First-principles data

formula  case  method  remark  result
a free-standing (111) film of 5 cation layers cut from polar orthorhombic (Pca21) ZrO2  polar axis c, with 4 × (O replaced by NH) on each face per 46 Å² cell  r²SCAN+rVV10  the same calculation in HSE06 missed its lab check; sensitive to the arrangement of H; the k-mesh can miss a band edge  ionisation energy (from the bulk band edge, polarization's positive face) 4.85 eV; ionisation energy (from the bulk band edge, polarization's negative face) 6.12 eV
free-standing Hf0.5Zr0.5O2 slab (parent phase: tetragonal P42/nmc, orientation: (112), cation layers: 3)  indexed on a 3.6 × 3.6 × 5.2 Å cell, Hf and Zr in alternate planes, bare, held to its symmetry  r²SCAN+rVV10  the same calculation in HSE06 missed its lab check; keeps its phase only while its symmetry is held; the k-mesh can miss a band edge  ionisation energy (from the bulk band edge, mean of both faces) 6.56 eV
a free-standing (001) film of 6 cation layers cut from polar orthorhombic (Pca21) HfO2  polar axis c, at -3% biaxial strain, with 1 × (OH⁻ added on the positive face and H⁺ added on the negative face) per 25 Å² cell  one-shot HSE06 on r²SCAN+rVV10 orbitals and geometries  this method missed its lab check; sensitive to the arrangement of H; the k-mesh can miss a band edge  ionisation energy (from the bulk band edge, polarization's positive face) 7.49 eV; ionisation energy (from the bulk band edge, polarization's negative face) 8.07 eV
a free-standing (101) film of 5 cation layers cut from rutile (P42/mnm) SnO2  bare  one-shot HSE06 on r²SCAN+rVV10 orbitals and geometries  not checked against measurements; the k-mesh can miss a band edge  ionisation energy (mean of both faces) 8.39 eV